Simulation summary

Calculations on W segregated to the Σ11 (113)[11̄0] symmetric tilt GB in face-centred cubic Cu (Cu-site substitution, solute areal density 4.72 nm⁻²) with DFT (r2SCAN) yield a shortest W-Cu distance of 2.54 Å, a Bader charge of the W solute of 0.58 e and an expansion normal to the boundary, relative to the clean one of 0.14 Å.